Simulation summary

[mBJ] half-Heusler NbIrGe in F-43m (remark: doubtful): orientationally averaged effective hole mass (harmonic average) = 0.685 mₑ
[r2SCAN meta-GGA] MgTl2SnS4 in I-42m: orientationally averaged effective hole mass (harmonic average) = 0.634 mₑ
[PBEsol+U] Fr2CuAgO4 in Amm2, orthorhombic (remark: doubtful): orientationally averaged effective hole mass (harmonic average) = 2.800 mₑ
[DFT (PBEsol)] SrZrP2O8 in C2/m, monoclinic (remark: doubtful): orientationally averaged effective hole mass (harmonic average) = 5.295 mₑ
[r2SCAN meta-GGA] GaNbO4 in P2/c, monoclinic (remark: doubtful): orientationally averaged effective hole mass (harmonic average) = 2.127 mₑ
[DFT (PBEsol)] SrCdC2N4 in Cmcm, orthorhombic: orientationally averaged effective hole mass (harmonic average) = 1.801 mₑ, frequency of the highest optical mode at Γ in the computed cell = 2201 cm^-1
[r2SCAN+D3(BJ)] NaCu2PSe2S2 in Fmm2, orthorhombic (remark: doubtful): orientationally averaged effective hole mass (harmonic average) = 0.676 mₑ
[DFT (PBEsol)] Al2SSe2 in Imm2, orthorhombic: orientationally averaged effective hole mass (harmonic average) = 1.156 mₑ, G_H = 20.19 GPa, E_VRH = 49.73 GPa, Poisson's ratio (Hill) = 0.231, longitudinal sound speed in the polycrystalline material = 4.107 km/s
[r2SCAN+rVV10] B6P2AsSb3 in P3m1, trigonal (remark: doubtful: the gap is so narrow that the bands may be inverted): orientationally averaged effective hole mass (harmonic average) = 0.258 mₑ
[DFT (PBEsol)] MgCd2C3N6 in C2/m, monoclinic: orientationally averaged effective hole mass (harmonic average) = 0.869 mₑ, G_H = 26.47 GPa, E_VRH = 72.92 GPa, frequency of the highest optical mode at Γ in the computed cell = 2073 cm^-1, ΔE_mix vs. R-3m MgCN2 and R-3m CdCN2 = 3.399 meV atom⁻¹, Poisson's ratio (Hill) = 0.377
[DFT-LDA] Sn3PtS3Se5 in P3m1, trigonal (remark: doubtful: the gap is so narrow that the bands may be inverted): orientationally averaged effective hole mass (harmonic average) = 1.118 mₑ
[r2SCAN+D3(BJ)-ATM] Sn2TiS3Se3 in P3m1, trigonal: orientationally averaged effective hole mass (harmonic average) = 0.220 mₑ
[r2SCAN meta-GGA] Ba2PI in P-3m1, trigonal: orientationally averaged effective hole mass (harmonic average) = 1.951 mₑ
[r2SCAN meta-GGA] ScGa2AlN4 in R-3m: orientationally averaged effective hole mass (harmonic average) = 0.700 mₑ
[r2SCAN meta-GGA] ordered CuAl0.5In0.5Se0.5S0.5Te in P1, triclinic: orientationally averaged effective hole mass (harmonic average) = 0.298 mₑ, frequency of the highest optical mode at Γ in the computed cell = 378.5 cm^-1, ΔE_mix vs. C2 Cu2Al2SeSTe2 and C2 Cu2In2SeSTe2 = 3.074 meV atom⁻¹
[r2SCAN+SOC] ZnAl4P4S in R3m, rhombohedral: orientationally averaged effective hole mass (harmonic average) = 0.466 mₑ
[r2SCAN meta-GGA] LaY3In4S12 in Pm: orientationally averaged effective hole mass (harmonic average) = 0.635 mₑ, frequency of the highest optical mode at Γ in the computed cell = 328.6 cm^-1
[rSCAN] KHBr2 in R-3m, rhombohedral: orientationally averaged effective hole mass (harmonic average) = 1.581 mₑ
[optB88-vdW] ordered Rb1.25K0.75S in Pm, monoclinic: orientationally averaged effective hole mass (harmonic average) = 1.785 mₑ
[DFT (PBEsol)] PbMnF6 in R-3m, rhombohedral (remark: doubtful): orientationally averaged effective hole mass (harmonic average) = 3.482 mₑ
[DFT (PBEsol)] CsRbAgSb in P21/m, monoclinic: orientationally averaged effective hole mass (harmonic average) = 1.610 mₑ, G_H = 7.22 GPa, E_VRH = 18.90 GPa, Poisson's ratio (Hill) = 0.309, longitudinal sound speed in the polycrystalline material = 2.317 km/s
[r2SCAN meta-GGA] Pb3SnSSe3 in Cm, monoclinic (remark: doubtful): orientationally averaged effective hole mass (harmonic average) = 0.185 mₑ
[r2SCAN+rVV10] LaPtBiO6 in P312, trigonal: orientationally averaged effective hole mass (harmonic average) = 1.991 mₑ
[r2SCAN meta-GGA] InGaSSe in C2/m: orientationally averaged effective hole mass (harmonic average) = 0.433 mₑ